1. the reaction HCN* → CH* + N* on Si-terminated Mo3Si(110): rev-vdW-DF2 C-N distance in the transition state (breaking bond) 1.98 Å, magnitude of the transition state's imaginary frequency (rigid slab) 489 cm-1, net Bader charge on the adsorbate in the transition state -2.46 e, zero-point correction to the forward barrier -0.07 eV